Computed values

Task: estimate the r2SCAN+DMFT at 600 K with no U on the anions result for ZrMoN₂ [Pnma, orthorhombic].
Answer: weight of the conductivity under 0.5 eV by DMFT, as a share of the bands' 98 %, daylight transmittance of a 10 nm film by DMFT 26 %, solar absorptance of a metal's flat surface by DMFT 53 %, absorption coefficient at 633 nm by DMFT 37.9 per μm, reflectance at 633 nm by DMFT 43 % and paramagnet's gap in DMFT's optics 0.0 eV

Q: What does r2SCAN+DMFT at 600 K with no U on the anions give for vanadium monoxide [C2/m, monoclinic]?
A: The weight of the conductivity under 0.5 eV by DMFT, as a share of the bands' is 55 %, the daylight transmittance of a metal's 10 nm film by DMFT is 45 %, the solar absorptance of a metal's flat surface by DMFT is 50 %, the absorption coefficient at 633 nm by DMFT is 50.0 per μm, the reflectance at 633 nm by DMFT is 48 % and the gap of the paramagnet in DMFT's optics is 0.0 eV.